Calculated properties

When intact adsorbed SiH(NMe2)3 on bare W(110) surface (coverage 0.88 per nm²) is calculated with r²SCAN on r²SCAN+rVV10 geometries (remark: at best metastable, as a reacted form is lower), the electron work function (EWF) with adsorbate is 3.36 eV.

When an O atom (bonded to Mo) of intact adsorbed MoO2Cl2 on bare bixbyite In2O3(111) (coverage 0.56 per nm²) is calculated with PBEsol ΔSCF on r²SCAN+rVV10 geometries (remark: its lab check passed, but had no case like this; at best metastable, as a reacted form is lower; less sure, as electrons probably drifted into a level that the hole pulls down), the O 1s BE (vs. E_vac of the adsorbate-free surface, one-point calibration to experiment) is 536.58 eV and the O 1s CLS relative to the substrate component is 1.47 eV.